Formula, Symmetry, Case, Method, Result, experiment
(110)-oriented bismuth pyrotitanate surface, "C2/m, No. 12", thickness t = 11.2 Å, LDA, calculated E_gap 2.26 eV, bulk Bi2Ti2O7 (Fd-3m): band gap 3.0 eV
rutile iridium dioxide, -, -, LDA, D(E) averaged from about 0.4 eV below to about 0.4 eV above EF 0.466 states/eV per atom, -
NiAuIn4, "P4/mmm, No. 123", "neutral In_Au, periodic cell with 24 atoms", r²SCAN+SOC, D(E) averaged from about 0.4 eV below to about 0.4 eV above EF 0.347 states/eV per atom, -
In8P3Sb5, "P4mm, No. 99", -, PBEsol, D(E) averaged from about 0.4 eV below to about 0.4 eV above EF 0.427 states/eV per atom, -